First-principles data

With r2SCAN, we obtain for Al₄BAs₃Sb₂ (space group R3m, no. 160) a volume of 24 Å³/atom.

With WC, we obtain for TaNbCo₂Si₂ (space group P-4m2, no. 115) (-0.75% biaxial strain in the (001) plane) a volume of 14 Å³/atom.

With MACE-MPA-0 (machine-learned potential), we obtain for Zn2SnSiAs4 (space group I-42m) (at 1 GPa) a volume of 24 Å³/atom.

With PBEsol, we obtain for Al₆GaP₃As₄ (space group R3m, no. 160) a volume of 22 Å³/atom.